Simulation summary

clean ruthenium (0001) surface, reaction [C4H9S]* + Hf(OtBu)4 → OtBu* + [C4H9S]Hf(OtBu)3 (Hf(OtBu)4 = tetrakis(tert-butoxo)hafnium) at a full inhibitor layer of butanethiol (bound by BuSH → C4H9S* + ½ H2; 5.7 per nm²), surface cell area 1.57 nm², p = 10 Pa | transition-state theory on rev-vdW-DF2//r2SCAN+rVV10 (remark: not checked against measurements; a surface atom is drawn up, over an unknown barrier; an inhibitor lifts off the surface, over an unknown barrier; from a constrained structure, not a true saddle; the final products' energy is unknown; with estimated vibrations) | log10 of the net rate per site in s⁻¹, ignoring competing reactions (150 °C): -97.7 | log10 of the net rate per site in s⁻¹, ignoring competing reactions (250 °C): -80.0 | log10 of the net rate per site in s⁻¹, ignoring competing reactions (350 °C): -68.0
the reaction H2O* + Cl* → HCl* + OH* on Si-terminated C49-TiSi2(021) (axes a < c < b) | r2SCAN+rVV10//rev-vdW-DF2 (remark: the same calculation in rev-vdW-DF2 missed its lab check) | activation barrier from the separately adsorbed reactants: 0.77 eV
polar orthorhombic (Pca21) ZrO2 with Nb on 12.5% of the cation sites and N on 6.25% of the anion sites, stress-free boundary conditions, one quasirandom Zr28Nb4O60N4 simulation cell, whole-cell polarization switching that swaps polar and spacer layers | GGA-PBEsol (remark: the same calculation in r2SCAN+rVV10 missed its lab check; real films switch at far lower fields) | intrinsic coercive field from the path's steepest slope (forward): 11.7 MV/cm | intrinsic coercive field from the path's steepest slope (backward): 7.7 MV/cm
aqueous conversion of [Ag(C3H4N2)(H2O)3]⁺ (roughly tetrahedral, singlet, ligand bound by 1 ring N, protonated at ring N) to [Ag(C3H4N2)(H2O)2]⁺ (T-shaped, singlet, ligand bound by 1 ring N, protonated at ring N), balanced by liquid water; ligand, in any protonation state: pyrazole | r2SCAN-D4/SMD//B3LYP-D4 with no outer waters (remark: not checked against measurements) | standard Gibbs energy change at 25 °C: -6.9 kJ/mol
the reaction SiCl3* → SiCl2* + Cl* on Si-terminated IrSi(011) (axes b < a < c) | RPBE//rev-vdW-DF2 (remark: not checked against measurements) | reaction energy (each species adsorbed separately): -0.75 eV
HfCl4 on clean monoclinic ZrO2(-111), molecular adsorbate, areal density 0.75 nm⁻² | r2SCAN+rVV10 (remark: partly dissociated, with a bond stretched by over 18%) | shortest bond from adsorbate Cl to surface Zr: 2.75 Å | shortest bond from adsorbate Hf to surface O: 1.99 Å | largest change in Hf-Cl bond length on adsorption: 0.443 Å
an O vacancy near the interface of orthorhombic Hf0.5Zr0.5O2(100) on amorphous SiO2, 5.7 Å into the amorphous SiO2 from interface 1, at a site bonded to 2 Si | r2SCAN meta-GGA (remark: one site in one model; includes a wider rearrangement of the stack; not converged with the cell's size; the same calculation in HSE06 missed its lab check) | transition level above valence band of orthorhombic Hf0.5Zr0.5O2 (+2/0): 2.46 eV
cubic BAs (F-43m), N on As's site, neutral, 1e20 defects/cm³ | PBEsol (partly with r2SCAN force constants) + T-matrix and Boltzmann transport (remark: the same calculation in r2SCAN missed its lab check) | reduction of the lattice thermal conductivity at 300 K: 83 % | added thermal resistivity at 300 K: 3.9 m K/kW
aqueous [Ga(C4H5NO4)(H2O)3]⁺, octahedral, singlet, ligand bound by 1 amine N and 2 carboxyl O; ligand, in any protonation state: iminodiacetate | ωB97M-V/SMD//B3LYP-D4 with 12 explicit outer waters | total intrinsic atomic orbital charge on the outer waters: 0.46 e
wet-etch step in which HF in water breaks the Ga-As bond of the GaAs cluster model Ga(OH)2(H2O)-AsH2, with 3 extra explicit water molecules and 1 M etchant, route where the new group first attaches to the metal | r2SCAN-D4/SMD//B3LYP-D4 (remark: this method missed its lab check; includes the metal's uptake of water; the metal may hold too few waters) | Gibbs energy of the reactant complex relative to the separated reactants (25 °C): -16.7 kJ/mol | Gibbs energy of the first transition state relative to the separated reactants (Ga-F forms, 25 °C): 22.5 kJ/mol | Gibbs energy of the first intermediate relative to the separated reactants (with the bond whole and a new group other than water on the metal, 25 °C): -33.9 kJ/mol | Gibbs energy of the second transition state relative to the separated reactants (H transfer, 25 °C): 33.6 kJ/mol | Gibbs energy of the second intermediate relative to the separated reactants (with the bond whole and a new group other than water on the metal, 25 °C): -5.9 kJ/mol | Gibbs energy of the third transition state relative to the separated reactants (Ga-As breaks, 25 °C): -3.0 kJ/mol
amorphous SiO2 with one OH group to six Si (modelled as Si36O75H6), reaction Si-OH + NH3 → Si-NH2 + H2O of one molecule with one Si-OH bond, at the bond with the lowest transition state found | PBE0-D3(BJ) on r2SCAN+rVV10 geometries (remark: barely checked against measurements; the glass is a bond-switching model; probably about 0.2 eV too low, to judge by coupled cluster on molecules) | activation barrier (from the molecule's lowest state beside the bond): 1.11 eV
Sn(OH)3⁻ + H dissociation channel of isolated SnH(OH)3⁻ | ωB97M-V//ωB97X-D3(BJ) (remark: not checked against measurements) | dissociation energy at 0 K: 0.63 eV
polar orthorhombic (Pca21) Hf0.5Zr0.5O2 with C on 12.5% of the cation sites, relaxed lattice parameters and positions (zero stress), one Hf14Zr14C4O64 SQS, no configurational averaging | r2SCAN+rVV10 | effective coordination number of C: 3.0 | mean bond length of C: 1.286 Å | effective coordination number of Hf: 6.3 | mean bond length of Hf: 2.117 Å | effective coordination number of Zr: 6.2 | mean bond length of Zr: 2.128 Å
initially clean Ge(100)-p(2×2) with buckled dimers after adsorption of 4.7 F atoms per nm², reaction HF(g) → F(surface) + 1/2 H2(g), 1.28 nm^2 surface supercell | RPBE//r2SCAN+rVV10 (remark: r2SCAN+rVV10 missed its lab check on metals) | mean reaction energy (from zero up to this coverage): -0.62 eV
perovskite SrTiO3 with 1 Ga and 1 Ta both substituting for Ti per 8 formula units, lowest arrangement found, stress-free, space group R3 | r2SCAN+rVV10 (remark: not checked against measurements) | mean bond length of Ta: 1.971 Å | shortest bond of Ta: 1.964 Å | effective coordination number of Ta: 6 | largest displacement of Ta from its ideal site: 0.01 Å | largest displacement of O from its ideal site: 0.25 Å
HfZrO4 (Cmmm), interstitial Cr | r2SCAN with HSE06 band edges (remark: a lower state may be missing; less sure for a partly filled d or f shell; an unsure finite-size correction; the carriers may be the host's own; a charge may not be stable; the host's gap may be too narrow) | transition level above valence band (+5/+4): 0.35 eV | transition level below conduction band (+5/+4): 4.94 eV